Simulation summary

## Bi$_{2}$Te$_{3}$ (bismuth telluride), atomically thin sheet
TPSS results
computed maximum bandgap in the neighbourhood of the Fermi energy: 1.036 eV
computed gap between the highest occupied and lowest unoccupied levels: 1.036 eV

## Ge$_{5}$Si [P3m1], neutral antisite germanium on the silicon sublattice ($\mathrm{Ge_{Si}}$), supercell of 24 atoms
HSE results
remark: doubtful: the step to a band edge, which was taken from another method's bands, may not hold here
computed maximum bandgap in the neighbourhood of the Fermi energy: 0.947 eV
computed gap between the highest occupied and lowest unoccupied levels: 0.947 eV

## WSSe, neutral antisite sulfur on the tungsten sublattice ($\mathrm{S_{W}}$) in a sheet, supercell of 36 atoms
GGA-PBE results
computed maximum bandgap in the neighbourhood of the Fermi energy: 0.479 eV
computed gap between the highest occupied and lowest unoccupied levels: 0.479 eV

## PbC2O4 [P-1], N substituting for C (site 1 of 2), 1 in 8
r2SCAN+rVV10 results
remark: doubtful
computed maximum bandgap in the neighbourhood of the Fermi energy: 1.113 eV